{"compound": "gaseous W(OH)4", "system": "name: tetrahydroxotungsten", "method": "binary-encounter-Bethe (BEB) theory on Hartree-Fock orbitals with an ωB97M-V threshold", "remark": "not checked against measurements; Hartree-Fock's electronic state may differ from DFT's", "peak value of the total electron ionisation cross-section Q_ion [Å²]": 12.0, "electron energy at the ionization cross section maximum [eV]": 88}